{"formula": "OH-terminated amorphous SiO₂ (4.1 OH nm⁻²)", "case": "band of the antisymmetric C-H stretch of CH3 bonded to N (the higher in wavenumber of 2 such; one mode per cell) at the reacting site after the step O-H* + (O)2Hf(NEtMe)2* → (O)3Hf(NEtMe)* + HNEtMe (earlier: Hf(NEtMe)4 binds at O-H and loses NEtMe as HNEtMe, then the grafted group loses NEtMe as HNEtMe to another O-H), 1.5 nm² surface cell", "xc": "r²SCAN+rVV10", "remark": "not checked against measurements; one small patch, and a learned potential made the glass; the product may have lower forms", "infrared intensity (per cell, field normal to the surface) [km/mol]": 5.4}